Computed values

Formula  Symmetry  Case  Method  Remark  Result  expt.
hexagonal LiCdBO3  -  neutral Li_{Cd} defect, 36-atom cell, chemical potentials of the pure elements  rev-vdW-DF2  doubtful: it includes the strain energy of another functional's geometry  defect formation energy -0.17 eV  -
angelellite (Fe4As2O11)  P-1  -  HSE06 hybrid DFT  not the ground state  theoretical band gap 2.38 eV  -
tetragonal MnGaGe  P4/nmm, tetragonal  -  GGA-PBEsol  -  lattice constant a 3.878 Å; lattice constant c 5.753 Å  a = 3.963, c = 5.895 Å (Cu2Sb type)
orthorhombic Rh2Sb  Pnma, orthorhombic  -  rev-vdW-DF2  doubtful: it includes the strain energy of another functional's geometry  energy of formation 0.07 eV/atom  -